DFT results

Crystal  System  Theory  Remark  BE(Si 2p3/2) relative to the Fermi edge with single-line experimental calibration [eV]
TiN(111) covered by 2/3 ML O + 1/3 ML OH, both on the N sites that continue the bulk lattice  Si atom (in C6H19N2Si, which has no bond to the surface; bonded to 2 N and 2 C) of reacted SiMe2(NMe2)2 (turned into C6H19N2Si (with H from the slab, with no bond to the surface)), adsorption density 1.08 nm⁻²  r2SCAN ΔSCF on r2SCAN+rVV10 geometries  its lab check passed, but had no case like this; an idealized termination; other products may be lower; the hole is probably overscreened in this small cell; a charge-transfer final state, so the main line may lie higher  103.38